Calculated properties

| formula | symmetry | case | theory | result |
|---|---|---|---|---|
| lithium telluride LiTe | Pmmn, orthorhombic | - | r2SCAN+D4 | formation enthalpy -0.70 eV/atom |
| MgAu2SnO4 | Pnnm | - | hybrid DFT (HSE06) | volume per atom 13.4 Å3/atom |
| InO₁₄P₂Sb₃ | P1, triclinic | - | r2SCAN+rVV10 | compression modulus 123 GPa |
| gallium bismuth arsenide Ga₁₆BiAs₁₅ | I4̄3m, cubic | - | hybrid DFT (HSE06) | theoretical band gap 1.07 eV |
| intermetallic CoNiBe₂ | Fm3̄m, cubic | (210) surface plane, non-spin-polarized | DFT (r2SCAN) | surface energy γ 3.20 J m-2 |
| (CH₄)(S₈) | P2, monoclinic | - | r2SCAN+rVV10 | theoretical band gap 2.20 eV |
| intermetallic MgPt₄Sn | I4/mmm, tetragonal | (001) surface plane | DFT-PBEsol | vacuum work function 4.03 eV |
| Cl₄GeRb₂ | Pnma, orthorhombic | (013) surface plane | r2SCAN+rVV10 | surface energy γ 0.23 J m-2 |